## K₃CsRbF₅ in Cm, #8
DFT-PBEsol results
maximum phonon frequency at Γ (simulation cell): 248.4 cm^-1
RbK₄F₅–RbCs₄F₅ mixing energy (C2/m endmembers as reference): 12.18 meV/atom

## Sn₂AuInCu₂ in P-4m2, #115
SevenNet-0 (machine-learned potential) results
maximum phonon frequency at Γ (simulation cell): 169.5 cm^-1
CuInSn–CuAuSn mixing energy (P42/mmc endmembers as reference): 1.686 meV/atom

## PbKF₃ in Pmmn, #59
PET-MAD-S 1.6+D3(BJ) (machine-learned potential) results
maximum phonon frequency at Γ (simulation cell): 452.9 cm^-1

## K2ZnSe2 in Immm
DFT-HSE06 results
maximum phonon frequency at Γ (simulation cell): 195.7 cm^-1

## GaFe₂CrC in P4/mmm, #123
SevenNet-0 (machine-learned potential) results
maximum phonon frequency at Γ (simulation cell): 624.2 cm^-1

## Ga₂AlP₂Sb in Cm, #8
DFT-PBEsol results
remark: doubtful: it relaxed to a cell whose proportions differ from the given one's by over 8%
maximum phonon frequency at Γ (simulation cell): 424.5 cm^-1

## Fe2Pt2Ga in C2/m
MACE-MPA-0 (machine-learned potential) results
maximum phonon frequency at Γ (simulation cell): 198.8 cm^-1

## Ti2RhPt in P4/mmm
MACE-MPA-0 (machine-learned potential) results
maximum phonon frequency at Γ (simulation cell): 270.3 cm^-1

## ScCaBa₂Sb₂ in P-4m2, #115
PET-OMat-S (machine-learned potential) results
maximum phonon frequency at Γ (simulation cell): 200.8 cm^-1
BaCaSb–BaScSb mixing energy (P4/nmm endmembers as reference): 48.79 meV/atom

## SiGe₃ in I-42d, #122
DFT-r2SCAN results
maximum phonon frequency at Γ (simulation cell): 399.7 cm^-1

## GeSe2O8 in C2/m
HSE06+D3 results
remark: doubtful: it relaxed to a cell whose proportions differ from the given one's by over 8%
maximum phonon frequency at Γ (simulation cell): 1044 cm^-1

## TlCs₄I₄Cl in I4, #79
DFT-r2SCAN results
maximum phonon frequency at Γ (simulation cell): 104.6 cm^-1
Cs₄TlCl₅–Cs₄TlI₅ mixing energy (I4 endmembers as reference): 3.225 meV/atom

## Ba2SH2 in I4/mmm
DFT-PBEsol results
maximum phonon frequency at Γ (simulation cell): 895.8 cm^-1

## K₃TeF in Pm-3m, #221
DFT-PBEsol results
maximum phonon frequency at Γ (simulation cell): 216.6 cm^-1

## Al₂AgLiTeSe₃ in Cm, #8
BEEF-vdW results
maximum phonon frequency at Γ (simulation cell): 379.5 cm^-1
LiAgAl₂Se₄–LiAgAl₂Te₄ mixing energy (I-42m endmembers as reference): 9.083 meV/atom

## CdMg₃Te₄ in P-43m, #215
DFT-r2SCAN results
maximum phonon frequency at Γ (simulation cell): 269.1 cm^-1
CdTe–MgTe mixing energy (F-43m endmembers as reference): 1.368 meV/atom

## CuAgCoBr4 in I-4
DFT-HSE06 results
maximum phonon frequency at Γ (simulation cell): 231.6 cm^-1
maximum site-projected spin moment: 2.657 μ_B
Cu₂CoBr₄–Ag₂CoBr₄ mixing energy (I-42m endmembers as reference): 0.781 meV/atom

## NbV5In2 in I4/mmm
MACE-MPA-0 (machine-learned potential) results
maximum phonon frequency at Γ (simulation cell): 218.1 cm^-1
Nb₃In–V₃In mixing energy (P4/mmm endmembers as reference): 21.32 meV/atom

## Sr3SiO5 in I4/mcm
DFT-PBEsol results
maximum phonon frequency at Γ (simulation cell): 922.3 cm^-1

## anatase-type tin(IV) oxide in I4₁/amd, #141
DFT-PBEsol results
maximum phonon frequency at Γ (simulation cell): 724.1 cm^-1

## inverse perovskite SnCa₃O
DFT (LDA) results
maximum phonon frequency at Γ (simulation cell): 368.9 cm^-1

## cobalt sulfoantimonide in Pca2₁, #29
DFT-HSE06 results
maximum phonon frequency at Γ (simulation cell): 384.5 cm^-1

## Ag3AuAl4 in I4mm
PET-OMAD-S (machine-learned potential) results
maximum phonon frequency at Γ (simulation cell): 319.7 cm^-1

## Bi₃Ga₃Te₄Se₂ in P-1, #2
DFT-r2SCAN results
maximum phonon frequency at Γ (simulation cell): 122.4 cm^-1
GaBiTe₂–GaBiSe₂ mixing energy (R-3m endmembers as reference): 13.12 meV/atom